{"formula": "Ti3O3N2", "sg": "Cmc2_1, no. 36", "xc": "r²SCAN", "average atomic basin volume of titanium from Bader analysis [Å3]": 7.3, "average atomic basin volume of oxygen from Bader analysis [Å3]": 13.3, "average atomic basin volume of nitrogen from Bader analysis [Å3]": 15.0}
{"formula": "Y3Sc2S7", "sg": "C2/m", "xc": "r²SCAN", "wavelength at the reflectance minimum [nm]": 690, "dip reflectivity R_dip [%]": 14}